Relaxed structures from a DFT study of Ga on P's site in InP (F-43m)

They can include metastable forms and reference structures, such as a clean host or a free molecule. Learned potentials proposed many of the starting structures, and made any amorphous part.

A periodic cell (GaIn128P127, charge -1, net moment 1 μB), relaxed in DD-r2SCAN (10.3% exact exchange):
256
Lattice="-11.784 11.784 11.784 11.784 -11.784 11.784 11.784 11.784 -11.784" pbc="T T T"
In 11.8 8.838 -8.821
In 8.837 11.786 -8.834
P 13.268 7.361 -7.353
P 10.311 10.309 -7.363
P 7.361 13.259 -7.363
In 11.786 5.888 -5.888
In 17.673 5.888 -5.89
In 8.836 8.835 -5.895
In 11.781 11.784 -5.891
P 7.36 4.423 -4.418
P 10.31 7.364 -4.419
P 16.201 7.362 -4.418
P 7.353 10.3 -4.422
P 10.284 13.231 -4.421
P 4.418 13.257 -4.42
In 5.893 2.946 -2.944
In 2.95 5.897 -2.943
In 8.838 5.89 -2.944
In 14.729 5.887 -2.946
In 5.886 8.833 -2.943
In 11.784 8.838 -2.947
In 2.947 11.783 -2.946
In 8.821 11.768 -2.946
In 5.894 14.732 -2.949
P 1.477 1.476 -1.473
P 7.367 1.472 -1.473
P 19.153 1.478 -1.466
P 4.421 4.421 -1.471
P 10.312 4.416 -1.473
P 16.201 4.413 -1.474
P 1.473 7.366 -1.471
P 7.363 7.362 -1.471
P 13.258 7.365 -1.475
P 4.417 10.31 -1.471
P 10.307 10.306 -1.474
P 7.362 13.256 -1.475
P 4.422 16.214 -1.484
In 0.006 0.004 0.004
In 17.669 -0.001 0
In 2.946 2.948 0.001
In 8.837 2.947 0.003
In 14.726 2.936 -0.004
In 5.887 5.896 0.008
In 11.786 5.89 -0.003
In 17.672 5.888 -0.002
In 2.941 8.842 0.007
In 8.835 8.838 0.001
In 5.891 11.787 0
In 11.779 11.778 0.004
In 2.945 14.746 -0.016
In 8.834 14.73 0.003
In 0 17.677 0.003
P 4.421 13.283 1.447
P 1.477 -1.474 1.476
P 7.367 -1.473 1.472
P 19.153 -1.466 1.479
P -1.473 1.475 1.475
P 4.418 1.468 1.469
P 10.313 1.471 1.471
P 16.203 1.479 1.479
P 1.47 4.417 1.469
P 7.363 4.421 1.478
P 13.257 4.416 1.471
P 4.415 7.368 1.478
P 10.316 7.366 1.468
P 1.463 10.321 1.466
P 7.367 10.313 1.469
P 13.257 10.306 1.476
P 10.309 13.256 1.475
P 1.474 16.205 1.473
P -1.448 19.147 1.5
In 5.893 -2.944 2.946
In 2.946 0.001 2.949
In 8.837 0.003 2.947
In 14.726 -0.004 2.936
In -0.003 2.948 2.949
In 5.883 2.944 2.944
In 11.781 2.946 2.947
In 17.673 2.949 2.949
In -2.946 5.89 2.946
In 8.841 5.9 2.943
In 14.728 5.89 2.946
In -0.035 8.841 2.915
In 11.784 8.838 2.948
In 2.942 11.818 2.915
In 8.835 11.786 2.948
In -0.003 14.734 2.947
In 5.893 14.729 2.946
In -2.947 17.675 2.946
In 2.949 17.673 2.948
In 2.923 5.907 2.952
In 5.876 8.861 2.951
P 7.36 -4.419 4.424
P 4.421 -1.471 4.421
P 10.312 -1.473 4.416
P 16.201 -1.474 4.414
P 1.47 1.469 4.417
P 7.363 1.478 4.421
P 13.257 1.471 4.416
P -1.476 4.419 4.42
P 4.397 4.412 4.412
P 10.306 4.421 4.421
P 16.202 4.423 4.423
P -4.416 7.366 4.422
P 1.418 7.38 4.37
P 7.375 7.388 4.409
P 13.255 7.362 4.421
P -1.48 10.318 4.415
P 10.316 10.314 4.417
P 4.403 10.364 4.371
P -4.422 13.259 4.422
P 1.465 13.263 4.415
P 7.364 13.259 4.42
P -1.475 16.205 4.422
P 4.418 16.199 4.422
In 2.973 8.809 5.826
In 11.786 -5.888 5.888
In 17.674 -5.89 5.888
In 2.95 -2.943 5.898
In 8.838 -2.944 5.891
In 14.729 -2.946 5.887
In 5.887 0.008 5.896
In 11.786 -0.003 5.89
In 17.672 -0.002 5.888
In -2.946 2.946 5.891
In 8.841 2.943 5.9
In 14.728 2.946 5.891
In 2.923 2.952 5.908
In -5.889 5.894 5.894
In 0.015 5.891 5.891
In 5.933 5.855 5.854
In 11.776 5.896 5.896
In -2.935 8.837 5.894
In 14.727 8.833 5.897
In 8.834 8.861 5.907
In -5.889 11.782 5.896
In -0.002 11.785 5.898
In 5.892 11.767 5.891
In -2.95 14.733 5.894
In 2.947 14.718 5.894
P 1.476 10.307 7.329
P 13.267 -7.354 7.362
P 10.31 -4.419 7.364
P 16.201 -4.418 7.363
P 1.473 -1.471 7.366
P 7.363 -1.471 7.362
P 13.258 -1.475 7.365
P 4.415 1.478 7.368
P 10.316 1.468 7.366
P -4.416 4.421 7.366
P 1.418 4.37 7.381
P 7.374 4.41 7.388
P 13.255 4.42 7.362
P -7.363 7.366 7.366
P -1.465 7.364 7.365
Ga 4.376 7.406 7.406
P 10.306 7.368 7.368
P -4.414 10.31 7.367
P 13.255 10.31 7.367
P 7.414 10.364 7.38
P 4.419 13.247 7.365
P -7.364 13.257 7.366
P -1.481 13.264 7.365
P 1.473 16.197 7.367
P 7.362 16.199 7.366
In 11.799 -8.822 8.838
In 8.836 -5.895 8.835
In 5.886 -2.943 8.833
In 11.784 -2.947 8.839
In 2.941 0.007 8.842
In 8.835 0 8.838
In -0.035 2.915 8.842
In 11.783 2.948 8.838
In 2.972 5.827 8.81
In -2.935 5.894 8.837
In 14.727 5.897 8.833
In -5.887 8.838 8.839
In 0.038 8.828 8.829
In 5.961 8.807 8.808
In 11.777 8.842 8.842
In 2.955 11.744 8.828
In -8.839 11.784 8.837
In -2.937 11.78 8.841
In 8.869 11.818 8.841
In 0.004 14.72 8.841
In 5.889 14.718 8.837
In 5.876 2.951 8.861
In 8.834 5.907 8.861
P 10.311 -7.363 10.31
P 7.353 -4.423 10.3
P 4.417 -1.471 10.31
P 10.307 -1.474 10.306
P 1.463 1.465 10.321
P 7.367 1.469 10.313
P 13.257 1.476 10.306
P -1.48 4.414 10.319
P 10.316 4.416 10.314
P 1.475 7.329 10.308
P -4.414 7.367 10.311
P 13.255 7.366 10.31
P -7.365 10.31 10.31
P -1.46 10.302 10.302
P 4.455 10.305 10.305
P 10.318 10.32 10.321
P 1.482 13.242 10.302
P 4.402 4.37 10.364
P 7.414 7.379 10.365
In 2.955 8.828 11.745
In 8.837 -8.835 11.787
In 11.781 -5.892 11.784
In 2.947 -2.946 11.784
In 8.821 -2.946 11.768
In 5.891 0 11.787
In 11.779 0.004 11.778
In 2.942 2.915 11.819
In 8.835 2.948 11.786
In -5.889 5.896 11.782
In -0.002 5.898 11.786
In 5.892 5.89 11.768
In -8.839 8.837 11.784
In -2.937 8.841 11.78
In 8.869 8.841 11.819
In -5.891 11.782 11.782
In 0.005 11.778 11.779
P 10.283 -4.421 13.231
P 4.419 7.364 13.248
P 1.482 10.301 13.243
P 7.361 -7.363 13.259
P 4.418 -4.42 13.257
P 7.363 -1.475 13.256
P 4.421 1.447 13.284
P 10.309 1.475 13.256
P -4.422 4.422 13.259
P 1.465 4.414 13.263
P 7.364 4.42 13.259
P -7.364 7.365 13.258
P -1.481 7.365 13.265
In 5.894 -2.949 14.732
In 2.945 -0.016 14.746
In 8.834 0.003 14.731
In -0.003 2.946 14.734
In 5.893 2.946 14.73
In -2.95 5.894 14.734
In 2.947 5.894 14.719
In 0.004 8.841 14.72
In 5.889 8.837 14.719
P 4.422 -1.484 16.214
P 1.474 1.472 16.205
P -1.475 4.422 16.205
P 4.418 4.422 16.199
P 1.473 7.367 16.198
P 7.362 7.366 16.199
In 0 0.003 17.677
In -2.947 2.945 17.675
In 2.949 2.948 17.674
P -1.448 1.5 19.147

A periodic cell (GaIn128P127, charge +1, net moment 3 μB), relaxed in r2SCAN:
256
Lattice="-11.8135 11.8135 11.8135 11.8135 -11.8135 11.8135 11.8135 11.8135 -11.8135" pbc="T T T"
In 11.817 8.864 -8.854
In 8.861 11.819 -8.854
P 7.383 7.384 -7.381
P 13.289 7.382 -7.383
P 10.335 10.337 -7.383
P 7.382 13.292 -7.381
In 5.907 5.906 -5.905
In 11.813 5.906 -5.905
In 8.859 8.861 -5.905
In 14.766 8.856 -5.906
In 5.908 11.813 -5.906
In 11.808 11.814 -5.906
P 7.383 4.43 -4.43
P 13.29 4.43 -4.43
P 4.432 7.381 -4.429
P 10.334 7.382 -4.431
P 16.243 7.382 -4.43
P 7.383 10.337 -4.43
P 13.281 10.329 -4.435
P 4.432 13.29 -4.43
P 10.334 13.29 -4.43
In 5.907 2.954 -2.954
In 11.813 2.954 -2.954
In 17.72 2.954 -2.954
In 8.859 5.906 -2.954
In 14.766 5.905 -2.954
In 5.907 8.861 -2.955
In 11.807 8.855 -2.952
In 2.957 11.814 -2.954
In 8.858 11.814 -2.954
In 5.907 14.768 -2.954
In 2.961 17.722 -2.951
P 1.476 1.477 -1.478
P 7.383 1.477 -1.478
P 13.289 1.479 -1.477
P 19.196 1.478 -1.476
P 4.429 4.43 -1.478
P 10.337 4.431 -1.478
P 16.245 4.431 -1.479
P 1.476 7.382 -1.477
P 7.383 7.384 -1.478
P 13.29 7.383 -1.478
P 4.431 10.337 -1.477
P 10.336 10.337 -1.478
P 1.48 13.288 -1.474
P 7.384 13.293 -1.479
P 4.432 16.243 -1.476
P 1.482 19.198 -1.475
In 0.003 0.005 0.004
In 17.72 0.004 0
In 2.953 2.953 -0.004
In 8.861 2.952 -0.007
In 14.772 2.952 -0.006
In 5.904 5.909 -0.008
In 11.813 5.907 -0.004
In 2.949 8.864 -0.006
In 8.86 8.86 -0.004
In 14.763 8.855 0.004
In 0 11.813 0.001
In 5.905 11.819 -0.006
In 11.808 11.81 0.004
In 2.957 14.767 0
In 0.022 17.732 0.023
P 1.476 -1.477 1.477
P 13.29 -1.476 1.477
P 19.191 -1.468 1.485
P 4.427 1.474 1.473
P 10.337 1.476 1.472
P 16.244 1.478 1.477
P 1.467 4.425 1.468
P 7.383 4.43 1.469
P 13.298 4.436 1.468
P -1.478 7.382 1.477
P 4.428 7.385 1.472
P 10.339 7.386 1.473
P 1.476 10.337 1.477
P 7.388 10.346 1.468
P -1.474 13.288 1.481
P 4.431 13.291 1.477
P 1.485 16.238 1.486
P -1.476 19.198 1.482
In 8.871 -0.022 2.932
In 14.772 -0.003 2.95
In 11.836 2.942 2.931
In 5.907 2.954 2.936
In 2.93 5.919 2.931
In 8.859 5.906 2.936
In -0.007 8.864 2.95
In 5.895 8.883 2.931
In 17.72 -2.954 2.958
In 2.952 -0.001 2.953
In -0.005 2.954 2.953
In 17.721 2.954 2.953
In 14.771 5.907 2.953
In 11.814 8.861 2.953
In -2.954 11.814 2.958
In 2.949 11.819 2.95
In 8.86 11.818 2.953
In -0.001 14.767 2.958
In 5.907 14.769 2.953
In -2.952 17.722 2.961
In 2.959 17.722 2.96
P 7.382 -4.432 4.43
P 13.289 -4.43 4.432
P 4.427 -1.48 4.428
P 10.337 -1.481 4.429
P 16.244 -1.476 4.432
P 1.472 1.474 4.427
P 7.372 1.454 4.408
P 13.295 1.476 4.429
P -1.479 4.43 4.429
P 4.406 4.419 4.407
P 10.36 4.441 4.407
P 16.245 4.431 4.43
P -4.429 7.382 4.432
P 1.471 7.385 4.429
P 7.394 7.407 4.407
P 13.294 7.386 4.427
P -1.478 10.337 4.432
P 4.428 10.342 4.429
P 10.339 10.341 4.427
P -4.43 13.29 4.432
P 1.476 13.291 4.432
P 7.383 13.292 4.43
P -1.477 16.243 4.432
P 4.432 16.242 4.432
In 8.948 2.866 5.82
In 5.818 5.995 5.819
In 5.907 -5.908 5.908
In 11.813 -5.908 5.907
In 8.861 -2.961 5.905
In 14.772 -2.959 5.905
In 5.907 -0.017 5.908
In 11.836 -0.022 5.895
In -2.955 2.955 5.908
In 2.935 2.954 5.907
In 14.774 2.952 5.905
In -5.906 5.906 5.908
In -0.009 5.909 5.905
In 11.831 5.906 5.907
In -2.956 8.861 5.907
In 2.93 8.883 5.895
In 8.859 8.878 5.907
In -5.907 11.813 5.908
In -0.007 11.819 5.905
In 5.904 11.821 5.905
In -2.955 14.768 5.908
In 2.952 14.769 5.908
P 7.383 -7.384 7.383
P 13.29 -7.383 7.383
P 10.337 -4.432 7.384
P 7.383 -1.484 7.384
P 13.298 -1.485 7.389
P 4.406 1.454 7.373
P 10.36 1.454 7.395
P -4.431 4.43 7.383
P 1.468 4.431 7.383
Ga 7.383 4.431 7.383
P 13.298 4.43 7.384
P -7.382 7.384 7.383
P -1.479 7.384 7.384
P 4.406 7.407 7.394
P 10.36 7.407 7.373
P -4.431 10.337 7.384
P 1.467 10.346 7.389
P 7.383 10.345 7.383
P -7.382 13.292 7.382
P -1.479 13.293 7.385
P 4.429 13.292 7.384
In 11.813 -8.859 8.859
In 8.859 -5.908 8.859
In 14.766 -5.907 8.859
In 5.904 -2.961 8.862
In 11.813 -2.958 8.86
In 2.93 -0.022 8.872
In 8.859 -0.017 8.86
In 5.818 2.866 8.948
In -0.008 2.952 8.862
In 11.831 2.954 8.86
In -2.955 5.906 8.859
In 2.935 5.907 8.859
In 8.948 5.994 8.948
In -5.906 8.861 8.86
In -0.005 8.86 8.86
In 5.907 8.878 8.86
In 11.836 8.883 8.872
In -8.855 11.819 8.862
In -2.955 11.813 8.859
In 2.953 11.818 8.86
In 8.862 11.821 8.862
P 10.334 -7.385 10.335
P 7.383 -4.432 10.337
P 4.428 -1.481 10.338
P 10.339 -1.48 10.34
P 1.471 1.476 10.338
P -1.479 4.431 10.337
P -4.432 7.382 10.335
P 1.472 7.387 10.34
P -7.383 10.337 10.335
P -1.479 10.337 10.337
P 4.427 10.341 10.34
P 10.338 10.342 10.338
P 7.394 1.454 10.36
P 4.406 4.441 10.36
P 10.36 4.419 10.36
P 7.372 7.406 10.36
In 8.859 -8.859 11.814
In 5.907 -5.908 11.814
In 11.807 -5.905 11.808
In 8.859 -2.958 11.813
In 5.895 -0.022 11.836
In 2.931 2.942 11.836
In -2.956 2.954 11.814
In 8.859 2.954 11.831
In -5.906 5.906 11.814
In -0.005 5.907 11.814
In 5.907 5.906 11.831
In -8.855 8.864 11.817
In -2.952 8.855 11.808
In 2.952 8.861 11.814
In 8.871 8.882 11.836
In -5.907 11.814 11.809
In 0.003 11.81 11.808
P 10.335 -10.337 13.29
P 7.383 -7.383 13.29
P 4.431 -4.43 13.29
P 1.476 -1.476 13.29
P 7.388 -1.485 13.298
P -1.478 1.479 13.29
P 4.428 1.476 13.295
P -4.431 4.43 13.29
P 1.468 4.436 13.299
P 7.383 4.43 13.298
P -7.383 7.382 13.29
P -1.479 7.383 13.291
P 4.427 7.386 13.294
P -4.436 10.329 13.282
In 8.858 -5.907 14.766
In 5.905 -2.959 14.772
In 2.949 -0.003 14.772
In -0.006 2.952 14.773
In 5.904 2.952 14.775
In -2.955 5.905 14.767
In 2.953 5.907 14.772
In -5.907 8.856 14.767
In 0.003 8.855 14.764
P 4.431 -1.476 16.244
P 1.476 1.479 16.244
P -1.479 4.432 16.246
P 4.429 4.431 16.246
In 2.958 -2.953 17.72
In 0 0.005 17.72
In -2.955 2.954 17.721
In 2.952 2.954 17.722
P 1.485 -1.468 19.192
P -1.477 1.478 19.197

A periodic cell (GaIn128P127, net moment 2 μB), relaxed in r2SCAN:
256
Lattice="-11.8135 11.8135 11.8135 11.8135 -11.8135 11.8135 11.8135 11.8135 -11.8135" pbc="T T T"
In 11.819 8.867 -8.847
In 8.863 11.828 -8.845
P 7.383 7.388 -7.374
P 13.297 7.388 -7.375
P 10.34 10.345 -7.375
P 7.381 13.301 -7.375
In 5.903 5.91 -5.902
In 11.819 5.91 -5.902
In 8.862 8.867 -5.902
In 5.903 11.823 -5.901
P 7.383 4.431 -4.43
P 13.296 4.431 -4.43
P 10.342 7.39 -4.429
P 7.383 10.344 -4.43
In 8.862 5.91 -2.957
In 14.775 5.91 -2.958
In 5.904 8.867 -2.957
In 11.822 8.87 -2.957
In 8.862 11.823 -2.958
In 5.902 14.774 -2.955
P 19.197 1.473 -1.474
P 4.426 4.431 -1.486
P 10.34 4.43 -1.486
P 16.253 4.433 -1.484
P 7.382 7.388 -1.486
P 13.298 7.389 -1.486
P 4.425 10.345 -1.484
P 10.341 10.346 -1.486
P 7.385 13.301 -1.485
P 4.425 16.245 -1.474
P 1.472 19.195 -1.47
In -0.001 0 0.001
In 2.945 2.952 -0.017
In 8.861 2.953 -0.012
In 14.78 2.951 -0.015
In 20.672 2.952 0.002
In 5.905 5.909 -0.012
In 11.82 5.91 -0.017
In 2.947 8.867 -0.013
In 8.862 8.868 -0.017
In -0.002 11.816 0.003
In 5.903 11.828 -0.015
In 2.947 14.768 0
In 0.027 17.727 0.043
In 5.904 17.72 0.002
P 4.419 1.467 1.45
P 1.457 4.426 1.449
P 7.388 10.356 1.449
P 1.476 -1.476 1.479
P 13.29 -1.476 1.475
P 19.192 -1.458 1.504
P -1.475 1.478 1.48
P 10.341 1.473 1.458
P 16.243 1.475 1.474
P 7.383 4.431 1.46
P 13.307 4.436 1.45
P 4.425 7.389 1.458
P 10.347 7.395 1.45
P 16.241 7.384 1.48
P 1.476 10.338 1.475
P -1.466 13.28 1.504
P 4.427 13.291 1.474
P 10.336 13.289 1.48
P 1.495 16.239 1.505
P -1.473 19.203 1.496
In 8.865 -0.025 2.913
In 5.895 2.945 2.917
In 11.838 2.949 2.913
In 2.925 5.914 2.911
In 8.869 5.919 2.918
In 5.9 8.887 2.912
In 11.813 -2.952 2.953
In 5.906 -2.947 2.954
In 17.717 -2.945 2.97
In 2.955 0.003 2.951
In 14.765 0.001 2.953
In 0.005 2.954 2.954
In 17.717 2.955 2.952
In -2.952 5.907 2.952
In 14.76 5.908 2.954
In 0 8.861 2.953
In 11.811 8.859 2.951
In -2.952 11.807 2.971
In 2.953 11.813 2.953
In 8.86 11.808 2.954
In 0.007 14.765 2.971
In 5.907 14.765 2.952
In -2.953 17.722 2.966
In 2.967 17.724 2.97
P 7.384 -4.425 4.428
P 13.281 -4.425 4.44
P 4.435 -1.465 4.434
P 10.333 -1.472 4.424
P 16.238 -1.468 4.44
P 7.369 1.44 4.366
P 1.487 1.483 4.434
P 13.285 1.48 4.424
P -1.473 4.432 4.428
P 4.39 4.419 4.364
P 10.372 4.444 4.367
P 16.238 4.43 4.428
P -4.428 7.374 4.438
P 1.48 7.382 4.424
P 7.394 7.422 4.365
P 13.278 7.379 4.434
P -1.473 10.329 4.44
P 4.432 10.334 4.424
P 10.331 10.326 4.434
P -4.431 13.287 4.439
P 1.485 13.286 4.44
P 7.382 13.286 4.428
P -1.474 16.245 4.439
P 4.44 16.242 4.438
In 8.851 2.96 5.768
In 5.916 5.895 5.767
In 5.912 -5.902 5.909
In 11.804 -5.903 5.912
In 2.961 -2.944 5.909
In 8.856 -2.945 5.904
In 14.757 -2.944 5.911
In 0.008 0.009 5.909
In 5.909 0.018 5.914
In 11.797 0.016 5.904
In -2.95 2.96 5.909
In 2.971 2.958 5.913
In 14.758 2.958 5.905
In 0.007 5.904 5.904
In 11.794 5.905 5.915
In 17.716 5.901 5.909
In 2.969 8.845 5.904
In 8.855 8.841 5.914
In -2.951 8.852 5.912
In 14.757 8.853 5.909
In -5.91 11.808 5.911
In 0.008 11.805 5.911
In 5.91 11.806 5.905
In 11.805 11.805 5.909
In -2.951 14.765 5.911
In 2.962 14.765 5.913
In 8.853 14.763 5.909
P 7.383 -7.383 7.384
P 13.283 -7.383 7.384
P 4.437 -4.423 7.383
P 10.329 -4.423 7.384
P 16.237 -4.424 7.383
P 1.489 -1.463 7.385
P 7.383 -1.467 7.384
P 13.277 -1.463 7.382
P -1.471 1.485 7.383
P 4.464 1.512 7.41
P 10.302 1.512 7.358
P 16.236 1.485 7.384
P -4.431 4.431 7.384
P 1.485 4.431 7.384
Ga 7.382 4.433 7.384
P 13.281 4.431 7.384
P 4.465 7.349 7.355
P 10.301 7.349 7.412
P -1.471 7.377 7.385
P 16.236 7.377 7.383
P -4.431 10.331 7.384
P 1.489 10.325 7.382
P 7.383 10.328 7.384
P 13.277 10.325 7.385
P -1.472 13.285 7.383
P 4.437 13.284 7.385
P 10.329 13.284 7.383
In 8.853 -5.902 8.859
In 14.76 -5.904 8.856
In 5.909 -2.945 8.863
In 11.805 -2.944 8.859
In 2.968 0.016 8.863
In 8.856 0.018 8.854
In 14.758 0.009 8.859
In 0.007 2.958 8.863
In 11.795 2.958 8.854
In -2.95 5.901 8.859
In 2.972 5.905 8.852
In 14.758 5.904 8.863
In 5.91 8.841 8.853
In 11.797 8.845 8.863
In -5.91 8.852 8.855
In 0.008 8.853 8.859
In -2.951 11.808 8.856
In 2.961 11.805 8.859
In 8.856 11.806 8.863
In -5.91 14.765 8.856
In 0.005 14.765 8.856
In 5.912 14.763 8.859
In 5.916 2.96 9
In 8.852 5.895 9.001
P 10.326 -7.385 10.329
P 7.382 -4.425 10.34
P 13.282 -4.425 10.329
P 4.432 -1.472 10.343
P 10.331 -1.465 10.334
P 1.48 1.48 10.343
P 13.279 1.482 10.334
P -1.472 4.43 10.34
P -4.433 7.374 10.329
P 1.488 7.379 10.333
P -7.389 10.329 10.327
P -1.473 10.33 10.329
P 4.435 10.326 10.333
P 10.334 10.334 10.343
P -4.43 13.287 10.328
P 1.484 13.287 10.329
P 7.397 1.439 10.403
P 4.393 4.444 10.4
P 10.376 4.418 10.404
P 7.371 7.421 10.401
In 5.907 -5.904 11.816
In 11.798 -5.903 11.798
In 2.953 -2.952 11.815
In 8.859 -2.947 11.814
In 0 0.001 11.814
In -2.952 2.955 11.815
In 0.006 5.908 11.813
In 5.897 5.918 11.849
In -2.951 8.847 11.799
In -8.862 8.861 11.815
In 2.955 8.859 11.816
In -5.91 11.807 11.797
In 0.005 11.809 11.801
In 5.906 11.808 11.813
In 5.9 -0.026 11.856
In 2.928 2.949 11.854
In 8.871 2.944 11.851
In 8.865 8.887 11.855
P 7.383 -7.383 13.29
P 10.336 -4.427 13.288
P 1.476 -1.476 13.292
P 7.388 -1.495 13.318
P 4.425 1.473 13.309
P -4.431 4.431 13.29
P 1.458 4.436 13.317
P 7.383 4.431 13.307
P -7.383 7.386 13.293
P -1.475 7.384 13.287
P 4.419 7.395 13.317
P -4.436 10.32 13.263
In 5.903 -2.967 14.783
In 2.947 -0.005 14.78
In -0.014 2.951 14.782
In 5.905 2.953 14.779
In -2.954 5.91 14.765
In 2.946 5.91 14.784
P 4.425 -1.484 16.252
P 1.468 1.473 16.252
P -1.487 4.433 16.251
P 4.426 4.43 16.253
In 2.947 2.951 17.725
P 4.424 1.472 19.198
In 2.944 -0.008 20.67
In -0.009 2.951 20.668
P 1.468 1.473 22.141
